DFT results

Compound & Symmetry & Case & Functional & Heat of solution of Zn [eV] & Heat of solution of Zn at saturation [eV] & Change of volume by one atom of Zn [Å³] \\
\hline
zirconium tantalum nitride ZrTa2N & P4/nmm, No. 129 & Zn as a dilute alloying solute & DFT-r2SCAN & 0.55 & 0.90 & -3.6 \\
scandium silicide Sc3Si5 & P-62m, No. 189 & Zn as a dilute alloying solute & DFT-r2SCAN & -0.15 & -0.09 & 3.3 \\
molybdenum silicide Mo3Si4 & I4/mmm, No. 139 & Zn as a dilute alloying solute & DFT-r2SCAN & 0.62 & 0.62 & 1.3 \\
hafnium zirconium nitride HfZr5N5 & C2/m, No. 12 & Zn as a dilute alloying solute & DFT-r2SCAN & 2.65 & 3.33 & 14.6 \\
Ta2Mo2C3 & C2/m & dilute Zn solute & DFT-r2SCAN & 1.79 & 1.86 & -1.4 \\
zirconium carbide Zr4C3 & C2/m, No. 12 & Zn as a dilute alloying solute & DFT-r2SCAN & 0.86 & 1.33 & 13.8 \\
yttrium tantalum nitride YTa2N4 & Cmcm, No. 63 & Zn as a dilute alloying solute & DFT-r2SCAN & 0.89 & 0.89 & 0.4 \\